When Pb₂AuBr₆ (space group P2₁/c) is calculated with r²SCAN+rVV10, the magnetic moment per atom is 0.00 μ_B/atom.
We ran r²SCAN+rVV10 on C₁₄H₁₄N₂O₂S₂ (space group P1̄) and found that its hole effective mass at 4° from [11̄0] is 2.6 m₀ and its hole effective mass at 15° from [110] is 44 m₀.